Computed values

According to r²SCAN with spin–orbit coupling, CaCu5-type YCu5 (space group P6/mmm) (remark: not checked against measurements) has an e-ph coupling constant of 0.245, a λtr along the a axis of 0.242, a transport electron-phonon coupling constant λtr along c of 0.293 and an ω_log of 14.2 meV.
According to PBEsol, CsCl-type PdSc (remark: not checked against measurements) has an e-ph coupling constant of 0.402, a transport e-ph coupling strength λtr of 0.490 and an ω_log of 10.8 meV.
According to r2SCAN, ZnNiSb (space group F4̄3m) (remark: not checked against measurements) has an e-ph coupling constant of 0.320, a transport e-ph coupling strength λtr of 0.315 and an ω_log of 14.3 meV.
At the r2SCAN level, Pd₂LuSi₂ (space group I4/mmm) (remark: not checked against measurements) shows an e-ph coupling constant of 0.419, a λtr along the a axis of 0.474, a transport electron-phonon coupling constant λtr along c of 0.420 and an ω_log of 15.0 meV.
At the PBEsol level, Au₂Y (space group I4/mmm) (remark: not checked against measurements) shows an e-ph coupling constant of 0.202, a λtr along the a axis of 0.227, a transport electron-phonon coupling constant λtr along c of 0.189 and an ω_log of 9.85 meV.
According to RPBE, gamma-AlTi (remark: not checked against measurements) has an e-ph coupling constant of 0.395, a λtr along the a axis of 0.383, a transport electron-phonon coupling constant λtr along c of 0.646 and an ω_log of 20.9 meV.
At the RPBE level, H-phase AlTi₂N (remark: not checked against measurements) shows an e-ph coupling constant of 0.273, a λtr along the a axis of 0.285, a transport electron-phonon coupling constant λtr along c of 0.283 and an ω_log of 33.5 meV.